First-principles data

formula & system & method & average Si–N bond length over 4 bonds to the defect Si [Å] \\
\hline
α-gallium nitride & Si dopant on a Ga site paired with a Mn dopant on a Ga site, charge +1, Cs symmetry & HSE06 at r²SCAN's lattice & 1.776 \\